Calculated properties

We ran DFT (r2SCAN) on wolframite-type InVO4 (P2/c) and found that its minimum first-shell distance around In is 2.086 Å and its longest In–neighbour distance in the first coordination sphere is 2.295 Å.
We ran DFT (r2SCAN) on La3In4Ge2 (C2/m) and found that its minimum first-shell distance around In is 2.705 Å and its longest In–neighbour distance in the first coordination sphere is 2.822 Å.
When In2ZnSiO4 (C2/m) is calculated with DFT (r2SCAN), the minimum first-shell distance around In is 2.224 Å and the longest In–neighbour distance in the first coordination sphere is 2.309 Å.
We ran DFT (r2SCAN) on In5BAs6 (Pm) and found that its minimum first-shell distance around In is 2.570 Å and its longest In–neighbour distance in the first coordination sphere is 2.755 Å.